Calculated properties

tetragonal FeRh4ZnCd2 in P4/mmm, tetragonal, at the lattice parameters of FeRh4ZnIn2 by HSE12 -> total magnetic moment per atom 0.68 μB per atom
tetragonal Pr2Fe2O3Se2 in I4/mmm, tetragonal, -1.5% biaxial strain parallel to (001) by r2SCAN -> total magnetic moment per atom 1.33 μB per atom
monoclinic RuIr3Co4 in C2/m, monoclinic, parallel (FM) spin order by PBEsol (remark: doubtful) -> total magnetic moment per atom 0.65 μB per atom
monoclinic Ni3Ir2PtCu9 in Cm, monoclinic by HISS -> total magnetic moment per atom 0.27 μB per atom